Simulation summary

YLuO3(0001) surface (R-3, no. 148), 9.9 Å film by r2SCAN => valence band maximum below the vacuum level 3.58 eV
Al2SiTe(110) surface (I-42d, no. 122), 6.3 Å film by mBEEF => valence band maximum below the vacuum level 5.41 eV
Mg2SSe(010) surface (Pmmn, no. 59), 5.3 Å film by optB86b-vdW => valence band maximum below the vacuum level 5.41 eV
SnPt2Se6, Pb-on-Sn substitution (PbSn) in a sheet, 1 in 4 by HSE12s => valence band maximum below the vacuum level 6.33 eV
B4PAs2Sb(11-20) surface (R3m, no. 160), 8.5 Å film by r2SCAN => valence band maximum below the vacuum level 5.20 eV
Mg2Cd3STe4(11-20) surface (R3m, no. 160), 8.9 Å film by vdW-DF-cx => valence band maximum below the vacuum level 5.44 eV
FrScSe2 (P63/mmc), (11-20) surface, 10.0 Å film by r2SCAN => valence band maximum below the vacuum level 3.98 eV
In2O3(11-20) surface (R-3, no. 148), 11.1 Å film by r2SCAN+D3(BJ)-ATM => valence band maximum below the vacuum level 6.94 eV; vs experimental value: In2O3 (Ia-3): ionisation energy = 8.15 eV
ScBr3, Se-on-Br substitution (SeBr) in a sheet, 16.7% Se by MS-PBEl => valence band maximum below the vacuum level 6.85 eV
Pb5SnSe6 (Amm2, no. 38), atomically thin sheet, 2 layers by rSCAN (remark: doubtful) => valence band maximum below the vacuum level 4.29 eV
Pb2SO4F2(001) surface (C2/c, no. 15), 16.4 Å film by MS0 => valence band maximum below the vacuum level 5.94 eV
GeSc2Te4(100) surface (I-4m2, no. 119), 14.6 Å film by HSEsol => valence band maximum below the vacuum level 5.15 eV
KCuS(001) surface (Pnma, no. 62), 12.4 Å film by PBEsol => valence band maximum below the vacuum level 3.84 eV
LiTbSe2(11-20) surface (R-3m, no. 166), 8.1 Å film by HSE06 => valence band maximum below the vacuum level 5.25 eV
Na2AgAsS4(100) surface (I-4, no. 82), 3.5 Å film by HSE06 => valence band maximum below the vacuum level 6.67 eV
NiGeO3(11-20) surface (R-3, no. 148), 4.9 Å film by r2SCAN => valence band maximum below the vacuum level 6.71 eV
WO2F2 (Cc, no. 9), atomically thin sheet, 1 layer by r2SCAN+rVV10 => valence band maximum below the vacuum level 9.22 eV
Tl2CdGeS4(100) surface (I-42m, no. 121), 3.8 Å film by r2SCAN => valence band maximum below the vacuum level 5.87 eV
Ag2PdF4 (P21/c), (010) surface, 13.1 Å film by LDA => valence band maximum below the vacuum level 6.17 eV
CaWO4(100) surface (I41/amd, no. 141), 7.4 Å film by r2SCAN => valence band maximum below the vacuum level 7.88 eV
InGa3N2Sb2 (R3m), (11-20) surface, 3.8 Å film by PBEsol => valence band maximum below the vacuum level 5.10 eV
Ca2H3Br(10-10) surface (P-3m1, no. 164), 10.0 Å film by BLYP => valence band maximum below the vacuum level 3.09 eV
NiS2, atomically thin sheet by r2SCAN => valence band maximum below the vacuum level 5.44 eV
HgBr2 (P-3m1, no. 164), atomically thin sheet, 2 layers by r2SCAN+rVV10 => valence band maximum below the vacuum level 7.28 eV
SrGeN2(001) surface (P21/c, no. 14), 10.5 Å film by HSE12s+SOC => valence band maximum below the vacuum level 3.85 eV
KLiO (Cmce), (001) surface, 12.8 Å film by HSE06 => valence band maximum below the vacuum level 4.94 eV
Ge3Si2C(11-20) surface (P3m1, no. 156), 7.3 Å film by HSE06 => valence band maximum below the vacuum level 4.81 eV
RbAuBr4 (P21/c), (001) surface, 4.4 Å film by PBEsol => valence band maximum below the vacuum level 6.46 eV
InGa3N3As(010) surface (Cm, no. 8), 8.7 Å film by HISS => valence band maximum below the vacuum level 5.64 eV
In2Se (P63/mmc), (0001) surface, 5.6 Å film by LDA => valence band maximum below the vacuum level 4.87 eV
MgCu2GeSe4 (I-42m), (100) surface, 14.3 Å film by r2SCAN+D3(BJ) => valence band maximum below the vacuum level 5.95 eV
HfMnO4(010) surface (P2/c, no. 13), 5.1 Å film by PBEsol (remark: not the ground state) => valence band maximum below the vacuum level 6.71 eV